Computed values

Calculations on Ba3Bi4O12 in Pmm2 with r2SCAN yield a formation energy per atom of -1.7 eV/atom.

With r2SCAN+U, we obtain for CoGeO4Pb in #173 a shear modulus G of 23 GPa and a modulus of elasticity of 59 GPa.

Calculations on LTT La2NiO4 with r2SCAN+U yield a shear modulus G of 53.9 GPa and a modulus of elasticity of 143 GPa.

Calculations on LaO19Ta7 in #1 with HSE06 yield a total magnetic moment per atom of 0.0 μ_B/atom.

Calculations on rhombohedral Bi2Te3 in R-3m with PBEsol with spin-orbit coupling yield an E_inv (PBEsol, negative for inverted bands) of -0.70 eV.

Calculations on O6Se2Zr in #14 with r2SCAN+rVV10 yield an atomic volume of 15 Å³/atom.

With HSE06+D3, we obtain for BS3Si in #36 an atomic volume of 15 Å³/atom.

With r2SCAN+D4, we obtain for ordered GeSe0.5S0.5 in #11 a formation energy per atom of -0.2 eV/atom.

Experimentally, O2Ti (phase not stated) has a cohesive energy of 6.45 eV per atom (heats of formation). Experimentally, O2Ti (rutile, P42/mnm) has a density of 4260 kg/m³ (298 K). Calculations on O2Ti in #224 with r2SCAN+rVV10 yield a theoretical density of 3.57 g/cc, an energy relative to competing phases of 239 meV per atom and an atomization energy per atom of 6.68 eV/atom.

Calculations on Ag3KP2Rb2 in #166 with r2SCAN+rVV10 yield a shear modulus G of 10 GPa and a modulus of elasticity of 27 GPa.

With r2SCAN+rVV10, we obtain for As2Br2Cd3Hg in #51 an electron effective mass of 0.17 m_e.

Calculations on AgCd4O4 in #87 with PBEsol yield a total magnetic moment per atom of 0.0 μ_B/atom.

Calculations on BeCdSi2P4 in I-4 with AMSET without the carriers' screening of phonons (r2SCAN's bands fitted to HSE06's, with spin-orbit coupling) yield a μe (AMSET, 600 K) of 115 cm2/V·s, an AMSET power factor at 600 K and optimal electron doping of 43.3 μW/(cm K²), a Seebeck coefficient calculated with AMSET at 600 K and an electron concentration of 10¹⁹ cm⁻³ of -409 μV/K, a maximum n-type thermoelectric figure of merit at 600 K for an assumed κL of 1.36, an electron drift mobility along the second-best axis at T = 600 K from AMSET of 100 cm2/V·s and a Fröhlich scattering rate for electrons in the pristine material at 600 K of 27.6 per ps.

Calculations on Mg6NbO8 in #51 with HSE06 yield a calculated electronic band gap of 1.7 eV.

With r2SCAN+rVV10, we obtain for K2AgAu2 in Immm a formation energy per atom of -0.2 eV/atom.

With HSE06, we obtain for ZnBe3Se4 in P-43m a calculated smallest direct gap of 3.56 eV, a calculated band gap including spin-orbit coupling of 3.41 eV, a theoretical density of 4.58 g/cc and an energy relative to competing phases of 31 meV per atom.

Calculations on 1T-Te2Ti with optB88-vdW yield a total magnetic moment per atom of 0.0 μ_B/atom.

With HSE06, we obtain for BaO6PbTi2 in #156 a calculated electronic band gap of 3.6 eV.

With isotropic Eliashberg theory in r2SCAN, we obtain for Ge2Si6TiV3 in #21 (spin-orbit: if heavy) an isotropic Eliashberg Tc (r2SCAN, SOC-corrected where applicable) of 0.0 K.

With HSE06, we obtain for orthorhombic Bi2O5Si in #36 a calculated electronic band gap of 4.0 eV.

Experimentally, Al2Hf (P63/mmc) has a density of 7.532 g/cm³ (X-ray). With r2SCAN, we obtain for Al2Hf in #227 a theoretical density of 7.52 g/cc, an energy relative to competing phases of -47 meV per atom, an atomization energy per atom of 5.02 eV/atom and a Fermi-level density of states of 0.23 per eV per atom.

Calculations on LiCuO2 in Fd-3m with r2SCAN+U+rVV10 yield a total magnetic moment per atom of 0.5 μ_B/atom.

Calculations on Cu2GeTe4Zn in #7 (temperature: 600, bands: hse06, carriers: holes, doping: 19) with perturbation theory (r2SCAN) yield an ion-clamped dielectric constant passed to AMSET of 13.1.

With r2SCAN, we obtain for Co5Ga8 in I41/a a total magnetic moment per atom of 0.0 μ_B/atom.

With r2SCAN+rVV10, we obtain for a LiSbSr(210) slab in #62 an IP of 4.0 eV.

With r2SCAN, we obtain for a Hg4NaPd3Tl(0001) slab in #191 a work function Φ of 3.5 eV.

With r2SCAN, we obtain for Al2LiNi in #225 an electrical resistivity due to phonon scattering at 300 K in the direction of highest conductivity, calculated with r²SCAN of 4.91 uOhm cm, a r2SCAN electrical resistivity anisotropy ratio (max/min) of 1.00, a r2SCAN electron-phonon resistivity at 77 K in the Ziman approximation of 0.43 uOhm cm, a r2SCAN phonon-limited TCR at 300 K of 0.414 % per K, a Drude relaxation time at 300 K (r2SCAN) of 20.7 fs and a Drude plasma frequency calculated with r2SCAN of 6.94 eV.

Calculations on Fe2O9Pb2Si2 in #55 (temperature: 300, mass of: Pb, mass: 30.0) with Boltzmann equation in PET-OMat, on a structure that the potential relaxed and DFT didn't, with Pb's mass set to 30 yield an average lattice thermal conductivity at 300 K from the Boltzmann transport equation (machine-learned potential, mass of one element changed) of 2.25 W m⁻¹ K⁻¹, an isotopically pure κ_lat at 300 K (orientational average, phonon BTE, machine-learned force field, mass substitution on one element) of 2.25 W m⁻¹ K⁻¹, a MLIP-BTE average phonon linewidth normalized by frequency at 300 K with mass substitution on one element of 3.70 %, a proportion of lattice thermal conductivity due to intermode tunnelling at 300 K (Boltzmann transport, ML interatomic potential, modified mass for one element) of 28.00 %, a Γ_4ph/Γ_total of heat-carrying modes (300 K, MLIP-based BTE, modified mass for one element) of 14.0 % and a phonon mean free path at 50% cumulative lattice thermal conductivity at 300 K (BTE, machine-learning potential, one element's mass changed) of 9.1 nm.

Calculations on Mg2P2Sr in #164 with HSE06 yield a calculated electronic band gap of 2.1 eV.

Calculations on the (01-18) surface of Ti2Be2C3 in R-3m with r2SCAN yield a surface formation energy of 2.0 J m-2.

With r2SCAN, we obtain for Cs4Sn2Br3Cl9 in Cm an atomic volume of 33 Å³/atom.

Calculations on CN6Ti8 in #225 with r2SCAN with the coupling to phonons yield a r2SCAN Sommerfeld coefficient of 23.03 mJ/(mol K²).